* TiPt$_{6}$Pd [P4/mmm], at p = 15 GPa: r²SCAN+SOC density of states N(E) averaged over approximately E$_{F}$ ± 0.2 eV 0.839 states/eV per atom